At the DFT-r2SCAN level, SbNbO4 (space group P21/c) (started as P21/c) shows a minimum Nb–neighbor distance d_min of 1.797 Å.
According to PBE+D3(BJ), R-niobium pentoxide has a minimum Nb–neighbor distance d_min of 1.909 Å.